Within r²SCAN, AgMn3CrSe5 (space group No. 160) is found to have a density ρ of 5.10 g/cm^3, an energy above the lowest-energy combination of other phases of 55 meV per atom and a cohesive energy Ec of 3.62 eV/atom.